DFT results

At the DFT-PBEsol level, a neutral Ge vacancy (next to 1 Ge and 3 Si) in Ge3Si5 (Cmm2) (32-atom cell, Ge-rich) shows a defect formation energy of 3.1 eV. At the PBE+D3(BJ) level, a neutral Ga interstitial in Ga4TeSe3 (P3m1) (32-atom cell, from the pure elements) (remark: doubtful: the cells may differ in a second way, such as a distortion that only some of them made, so their differences needn't come from the stated change) shows a defect formation energy of 1.4 eV. According to MACE-MPA-0 (machine-learned potential), a neutral I vacancy (site 2 of 2) in Ge3Br2I4 (P-3m1) (36-atom cell, from the pure elements) (remark: doubtful: it includes the strain energy of another functional's geometry) has a defect formation energy of 1.8 eV. According to DFT (LDA), a neutral Pd-on-Pt antisite in L11 PdPt (32-atom cell, Pd-rich) (remark: doubtful: it includes the strain energy of another functional's geometry) has a defect formation energy of 0.0 eV. According to DFT-PBE, a neutral Pt-on-Te antisite in Y2Pt2SiTe (R3m) (24-atom cell, from the pure elements) (remark: doubtful: it includes the strain energy of another functional's geometry) has a defect formation energy of 1.6 eV. At the DFT-PBE level, a neutral Ge vacancy (site 1 of 2) in SnHfGe2O8 (C2, #5) (24-atom cell, from the pure elements) (remark: doubtful: it includes the strain energy of another functional's geometry) shows a defect formation energy of 9.8 eV. At the PET-MAD-S 1.6 (machine-learned potential) level, a neutral Mg vacancy (next to 10 Mg and 2 Sb) in AgMg14Sb (P-6m2, #187) (32-atom cell, from the pure elements) shows a defect formation energy of 0.6 eV. According to DFT (LDA), a neutral Zn vacancy (site 1 of 2) in Mg2CdZnO4 (P1) (32-atom cell, from the pure elements) (remark: doubtful: it includes the strain energy of another functional's geometry) has a defect formation energy of 6.7 eV.